Simulation summary

DFT-r2SCAN predicts that Sr2Pt4BiSb3 (space group P-4m2, tetragonal) has a density of 10.6 g/cm³. DFT-r2SCAN gives VCr2Ga (space group P42/mmc, tetragonal) a density of 6.91 g/cm³.